Simulation summary

r2SCAN predicts that Al3GaAu4Y2 (space group P-4m2, tetragonal) has a Ga 4p orbital occupancy per atom of 2.5, a Ga 4p-band center vs. EF (occupied states) of -3.52 eV, an Al 3p orbital occupancy per atom of 2.4 and an Al 3p-band center vs. EF (occupied states) of -3.39 eV.
r2SCAN predicts that RuLa2CaC4 (space group C2/m, monoclinic) has a C 2p orbital occupancy per atom of 3.1 and a C 2p-band center vs. EF (occupied states) of -4.58 eV.
r2SCAN predicts that HoRh6Ge4 (space group P-6m2) has a Ge 4p orbital occupancy per atom of 2.7 and a Ge 4p-band center vs. EF (occupied states) of -4.14 eV.
r2SCAN+U gives Li4Ti3V3Sb2O16 (space group P1) a Sb 5p orbital occupancy per atom of 1.4, a barycentre of the filled part of the Sb 5p band referenced to the valence band edge Ev of -5.15 eV, an O 2p orbital occupancy per atom of 5.0 and a barycentre of the filled part of the O 2p band referenced to the valence band edge Ev of -4.19 eV.